Calculations on cobalt-doped tetragonal Hf0.5Zr0.5O2 (space group P42/nmc) with Co on 3.12% of its cation sites and compensating vacancies on 1.56% of its O sites (stress-free, one quasi-random Zr16Hf15CoO63 cell) with r2SCAN+rVV10 yield a mean Bader charge of Co of 1.36 e, a mean Bader charge of Hf of 2.73 e, a mean Bader charge of Zr of 2.70 e and a mean Bader charge of O of -1.36 e. With r2SCAN+rVV10, we obtain for tetragonal (P42/nmc) ZrO2 with Co on 3.12% of the cation sites and compensating vacancies on 1.56% of the O sites (stress-free, one quasi-random Zr31CoO63 cell) a mean Bader charge of Co of 1.37 e, a mean Bader charge of Zr of 2.69 e and a mean Bader charge of O of -1.35 e. With r2SCAN+rVV10, we obtain for cobalt-doped tetragonal HfO2 (space group P42/nmc) with Co on 6.25% of its cation sites and compensating vacancies on 3.12% of its O sites (stress-free, one quasi-random Hf30Co2O62 cell) (remark: the tetragonal cell is distorted, and is tetragonal only on average) a mean Bader charge of Co of 1.38 e, a mean Bader charge of Hf of 2.73 e and a mean Bader charge of O of -1.37 e. With r2SCAN+rVV10, we obtain for monoclinic (P21/c) ZrO2 with Co on 9.38% of the cation sites and compensating vacancies on 4.69% of the O sites (stress-free, one quasi-random Zr29Co3O61 cell) a mean Bader charge of Co of 1.37 e, a mean Bader charge of Zr of 2.67 e and a mean Bader charge of O of -1.34 e. Calculations on polar orthorhombic (Pca21) HfO2 with Co on 9.38% of the cation sites and compensating vacancies on 4.69% of the O sites (stress-free, one quasi-random Hf29Co3O61 cell) with r2SCAN+rVV10 yield a mean Bader charge of Co of 1.37 e, a mean Bader charge of Hf of 2.72 e and a mean Bader charge of O of -1.36 e.